Compound; Symmetry; System; Method; Result; experiment
C7H9N; C2/c; under 6 GPa; PBEsol+D3(BJ); calculated minimum direct band gap 3.508 eV; -
chalcopyrite AgGaS2; I-42d; +1.2% biaxial strain in the (100) plane; DFT-r2SCAN; calculated minimum direct band gap 1.504 eV; unstrained AgGaS2 (I-42d): band gap = 2.62 eV (298 K)
C10H2Br2O2S2; C2/c; -; DD-r²SCANH; calculated minimum direct band gap 2.362 eV; -
Be1 Hg1 S4 Zn2; R3m; -; CAM-B3LYP; calculated minimum direct band gap 5.279 eV; -
C6H12Te2; P-1; -; GW (G0W0@r²SCAN); calculated minimum direct band gap 3.061 eV; -
thiourea (CH4N2S); Pnma; under 6 GPa; HSE06+D3; calculated minimum direct band gap 4.213 eV; -
Ag1 F6 S16 Sb1; C2/c; under 0.5 GPa; HSE06+D3(BJ); calculated minimum direct band gap 3.716 eV; -
C2 Ca1 Cd1 O6; R-3; in the unit cell of CaMgC2O6; MS1; calculated minimum direct band gap 5.664 eV; -
Al3 As4 In2 P1; I-4m2; -; SCAN; calculated minimum direct band gap 1.348 eV; -
wurtzite-derived Mg2PN3; -; ε_[010] = +2.4%, uniaxial; RS-DDH; calculated minimum direct band gap 6.343 eV; -
Br6 Sn1 Ti1; Fm-3m; -; B3LYP; "calculated minimum direct band gap 2.488 eV; median photon energy hν for optical transitions 4.000 eV"; -
Cd4 Hg1 Se6 Zn1; P1; -; B3LYP; calculated minimum direct band gap 1.539 eV; -
C16H4I4N4; P-1; -; CAM-B3LYP+SOC; calculated minimum direct band gap 4.780 eV; -
Bi2 Ge2 Se5; -; atomically thin sheet, under an in-plane biaxial strain of +1%; DFT-r2SCAN; calculated minimum direct band gap 0.955 eV; -
ordered Ba0.5Sr0.5O2; C2/m; under 4 GPa; sX-LDA; "calculated minimum direct band gap 4.124 eV; median photon energy hν for optical transitions 11.51 eV"; -
C7H7NO2Se4; P21/c; in the unit cell of C7H7NO2S4; DFT (LDA); calculated minimum direct band gap 1.256 eV; -